DFT results

TaBeB (P-6m2) | r²SCAN | bulk modulus: 255 GPa
Ti3AlC4 (Pm-3m) | r²SCAN | bulk modulus: 246 GPa
rhombohedral intermetallic ThSc₂Fe₉ (R3̄m) | r²SCAN | bulk modulus: 128 GPa
CuTa2Te4 (P21/m) | r2SCAN+rVV10 | bulk modulus: 68 GPa